When Ge_Si+H near the a-SiO2/a-InGaZnO4 interface (model 2) (depth in a-SiO2 = 2.5 Å, relative to interface 1) is calculated with r²SCAN (remark: one site in one model; this method missed its lab check), the O-H bond length (charge state +1) is 0.989 Å, the harmonic O-H stretch wavenumber (charge state +1) is 3292 cm-1, the anharmonic O-H stretch wavenumber (charge state +1) is 2986 cm-1, the harmonic O-D stretch wavenumber (charge state +1) is 2397 cm-1 and the anharmonic O-D stretch wavenumber (charge state +1) is 2237 cm-1.

We ran r²SCAN on the oxygen vacancy complexed with hydrogen in the vicinity of the interface of amorphous Al2O3 with bixbyite-type In2O3(001) (depth in a-Al2O3 = 0.1 Å, relative to interface 1) (remark: one site in one model; the passivant doesn't stay bonded at the defect; this method missed its lab check) and found that its O-H bond length (charge state +3) is 0.990 Å, its harmonic O-H stretch wavenumber (charge state +3) is 3166 cm-1, its anharmonic O-H stretch wavenumber (charge state +3) is 2807 cm-1, its harmonic O-D stretch wavenumber (charge state +3) is 2305 cm-1 and its anharmonic O-D stretch wavenumber (charge state +3) is 2118 cm-1.

When gaseous HONO (name: nitrous acid) is calculated with ωB97X-D3(BJ), the O-H bond length is 0.978 Å, the shortest N-O bond length is 1.177 Å and the longest N-O bond length is 1.367 Å.

When O vacancy with added H near the amorphous Al2O3/amorphous InGaZnO4 interface (depth in a-InGaZnO4 = 0.2 Å, relative to interface 1) is calculated with r²SCAN (remark: one site in one model; the passivant doesn't stay bonded at the defect; its depth differs with its charge; this method missed its lab check), the O-H bond length (charge state +3) is 0.969 Å, the harmonic O-H stretch wavenumber (charge state +3) is 3671 cm-1, the anharmonic O-H stretch wavenumber (charge state +3) is 3472 cm-1, the harmonic O-D stretch wavenumber (charge state +3) is 2673 cm-1 and the anharmonic O-D stretch wavenumber (charge state +3) is 2567 cm-1.

When near-interface W_In plus H in an a-HfO2/a-In3GaZn2O8 stack (depth in a-In3GaZn2O8 = 1.3 Å, relative to interface 1) is calculated with r²SCAN (remark: one site in one model; its depth differs with its charge; this method missed its lab check), the O-H bond length (charge state +4) is 0.972 Å, the harmonic O-H stretch wavenumber (charge state +4) is 3572 cm-1, the anharmonic O-H stretch wavenumber (charge state +4) is 3325 cm-1, the harmonic O-D stretch wavenumber (charge state +4) is 2600 cm-1 and the anharmonic O-D stretch wavenumber (charge state +4) is 2470 cm-1.

When oxygen vacancy with 2 incorporated hydrogen atoms near the interface of amorphous Al2O3 on amorphous In3GaZn2O8 (depth in a-Al2O3 = 5.2 Å, relative to interface 1) is calculated with r²SCAN (remark: one site in one model; the passivant doesn't stay bonded at the defect; this method missed its lab check), the O-H bond length (charge state +4) is 0.974 Å, the harmonic O-H stretch wavenumber (charge state +4) is 3596 cm-1, the anharmonic O-H stretch wavenumber (charge state +4) is 3401 cm-1, the harmonic O-D stretch wavenumber (charge state +4) is 2618 cm-1 and the anharmonic O-D stretch wavenumber (charge state +4) is 2514 cm-1.

We ran r2SCAN+rVV10 on a dangling bond on oxygen bridging two aluminum atoms, with hydrogen introduced, near the interface of an amorphous Al2O3 film on a single layer of MoS2 (depth in a-Al2O3 = 0.9 Å, relative to interface 2) (remark: one site in one model; this method missed its lab check) and found that its O-H bond length (charge state 0) is 0.976 Å, its harmonic O-H stretch wavenumber (charge state 0) is 3443 cm-1, its anharmonic O-H stretch wavenumber (charge state 0) is 3162 cm-1, its harmonic O-D stretch wavenumber (charge state 0) is 2507 cm-1 and its anharmonic O-D stretch wavenumber (charge state 0) is 2358 cm-1.

When an O dangling bond (backed by one Si) with added H near the interface of SiO2 on Si(001) (model 4) (depth in a-SiO2 = 3.1 Å, relative to interface 2) is calculated with r²SCAN (remark: one site in one model; this method missed its lab check), the O-H bond length (charge state 0) is 0.961 Å, the harmonic O-H stretch wavenumber (charge state 0) is 3833 cm-1, the anharmonic O-H stretch wavenumber (charge state 0) is 3664 cm-1, the harmonic O-D stretch wavenumber (charge state 0) is 2791 cm-1 and the anharmonic O-D stretch wavenumber (charge state 0) is 2700 cm-1.

We ran r²SCAN on a V_O + NH complex near the a-HfO2/a-In2O3 interface (depth in a-HfO2 = 5.4 Å, relative to interface 1) (remark: one site in one model; the passivant doesn't stay bonded at the defect; this method missed its lab check) and found that its O-H bond length (charge state +4) is 0.975 Å, its harmonic O-H stretch wavenumber (charge state +4) is 3558 cm-1, its anharmonic O-H stretch wavenumber (charge state +4) is 3334 cm-1, its harmonic O-D stretch wavenumber (charge state +4) is 2590 cm-1 and its anharmonic O-D stretch wavenumber (charge state +4) is 2471 cm-1.

We ran ωB97X-D3(BJ) on gaseous Hacac⁻ (doublet, anion of: acetylacetone (enol)) (remark: more diffuse functions might bind the anion more; the ion is at best metastable) and found that its O-H bond length is 1.019 Å.

When an O vacancy with added H near the interface of amorphous HfO2 on amorphous InGaZn4O7 (2.7 Å into the amorphous InGaZn4O7 from interface 1) is calculated with r²SCAN (remark: one site in one model; the passivant doesn't stay bonded at the defect; this method missed its lab check), the O-H bond length (charge state +3) is 0.970 Å, the harmonic O-H stretch wavenumber (charge state +3) is 3654 cm-1, the anharmonic O-H stretch wavenumber (charge state +3) is 3450 cm-1, the harmonic O-D stretch wavenumber (charge state +3) is 2660 cm-1 and the anharmonic O-D stretch wavenumber (charge state +3) is 2552 cm-1.

When interstitial H in amorphous In-Ga-Zn oxide (In:Ga:Zn = 1:4:1) (charge 0, as a hydroxyl whose O is bonded to Zn at 1.89 Å, Ga at 2.03 Å, Ga at 2.29 Å, with the next O 2.49 Å from H) is calculated with r²SCAN (remark: a learned potential made the glass), the O-H bond length is 0.995 Å and the Bader charge of H is 0.46 e.

We ran r²SCAN on oxygen vacancy with 2 incorporated hydrogen atoms near the interface of amorphous HfO2 on amorphous InGa3Zn2O8 (depth in a-HfO2 = 1.0 Å, relative to interface 1) (remark: one site in one model; the passivant doesn't stay bonded at the defect; this method missed its lab check) and found that its O-H bond length (charge state +4) is 0.974 Å, its harmonic O-H stretch wavenumber (charge state +4) is 3578 cm-1, its anharmonic O-H stretch wavenumber (charge state +4) is 3353 cm-1, its harmonic O-D stretch wavenumber (charge state +4) is 2605 cm-1 and its anharmonic O-D stretch wavenumber (charge state +4) is 2486 cm-1.

When an O vacancy with added H near the interface of amorphous HfO2 on monolayer WSe2 (depth in a-HfO2 = 2.0 Å, relative to interface 1) is calculated with r2SCAN+rVV10 (remark: one site in one model; the passivant doesn't stay bonded at the defect; this method missed its lab check), the O-H bond length (charge state +3) is 0.968 Å, the harmonic O-H stretch wavenumber (charge state +3) is 3696 cm-1, the anharmonic O-H stretch wavenumber (charge state +3) is 3497 cm-1, the harmonic O-D stretch wavenumber (charge state +3) is 2690 cm-1 and the anharmonic O-D stretch wavenumber (charge state +3) is 2585 cm-1.

We ran r²SCAN on an O vacancy with added 2 H near the interface of amorphous Al2O3 on amorphous InGaZn4O7 (2.2 Å into the amorphous InGaZn4O7 from interface 1) (remark: one site in one model; the passivant doesn't stay bonded at the defect; this method missed its lab check) and found that its O-H bond length (charge state +4) is 0.984 Å, its harmonic O-H stretch wavenumber (charge state +4) is 3381 cm-1, its anharmonic O-H stretch wavenumber (charge state +4) is 3114 cm-1, its harmonic O-D stretch wavenumber (charge state +4) is 2462 cm-1 and its anharmonic O-D stretch wavenumber (charge state +4) is 2320 cm-1.

When an O dangling bond (backed by one Si) with added H near the interface of SiO2 on the polar faces of 4H-SiC (d = 3.3 Å into a-SiO2 from interface 1, 4H-SiC(0001) Si face / a-SiO2) is calculated with r²SCAN (remark: one site in one model; this method missed its lab check), the O-H bond length (charge state 0) is 0.968 Å, the harmonic O-H stretch wavenumber (charge state 0) is 3642 cm-1, the anharmonic O-H stretch wavenumber (charge state 0) is 3409 cm-1, the harmonic O-D stretch wavenumber (charge state 0) is 2652 cm-1 and the anharmonic O-D stretch wavenumber (charge state 0) is 2528 cm-1.

When near-interface W_Ga plus H in an a-Al2O3/a-InGa3Zn2O8 stack (depth in a-InGa3Zn2O8 = 0.6 Å, relative to interface 1) is calculated with r²SCAN (remark: one site in one model; the passivant doesn't stay bonded at the defect; this method missed its lab check), the O-H bond length (charge state +4) is 0.971 Å, the harmonic O-H stretch wavenumber (charge state +4) is 3678 cm-1, the anharmonic O-H stretch wavenumber (charge state +4) is 3503 cm-1, the harmonic O-D stretch wavenumber (charge state +4) is 2678 cm-1 and the anharmonic O-D stretch wavenumber (charge state +4) is 2584 cm-1.

When a Si dangling bond (backed by two Si and one O) with added OH near the interface of La-doped HfO2/SiO2 on Si(001) (at a depth of 0.4 Å in Si, measured from interface 4 between its lower (001) face and SiO2) is calculated with r²SCAN (remark: one site in one model; this method missed its lab check), the O-H bond length (charge state 0) is 0.962 Å, the harmonic O-H stretch wavenumber (charge state 0) is 3803 cm-1, the anharmonic O-H stretch wavenumber (charge state 0) is 3629 cm-1, the harmonic O-D stretch wavenumber (charge state 0) is 2769 cm-1 and the anharmonic O-D stretch wavenumber (charge state 0) is 2676 cm-1.

We ran r²SCAN on an O vacancy with added 2 H near the interface of HfO2 on Si(001) (0.3 Å into the amorphous HfO2 from interface 1, the upper (001) face of Si against HfO2) (remark: one site in one model; the passivant doesn't stay bonded at the defect; its depth differs with its charge; this method missed its lab check) and found that its O-H bond length (charge state +2) is 0.970 Å, its harmonic O-H stretch wavenumber (charge state +2) is 3628 cm-1, its anharmonic O-H stretch wavenumber (charge state +2) is 3409 cm-1, its harmonic O-D stretch wavenumber (charge state +2) is 2641 cm-1 and its anharmonic O-D stretch wavenumber (charge state +2) is 2525 cm-1.